At the DFT (r2SCAN) level, Pd₅Ni (10-10) (R32, rhombohedral) (film 5.4 angstroms in thickness) shows a density of states N(E) averaged over approximately EF ± 0.2 eV of 1.112 states/eV per atom, a spin polarisation of the electronic states near the Fermi level of -64.23 % and a largest on-site spin moment of 1.331 μ_B.
According to DFT (LDA), the (11-20) surface of YCuP (P-6m2) (11.7 Å film) (remark: doubtful) has a density of states N(E) averaged over approximately EF ± 0.2 eV of 0.620 states/eV per atom.
At the optPBE-vdW level, LaNi₉In₂ (100) (P4/mbm, tetragonal) (film 4.1 angstroms in thickness) shows a density of states N(E) averaged over approximately EF ± 0.2 eV of 1.189 states/eV per atom, a spin polarisation of the electronic states near the Fermi level of -43.13 % and a largest on-site spin moment of 0.437 μ_B.
According to r²SCAN+SOC, the (001) surface of TiGe (Cmcm) (9.2 Å film) has a density of states N(E) averaged over approximately EF ± 0.2 eV of 0.382 states/eV per atom.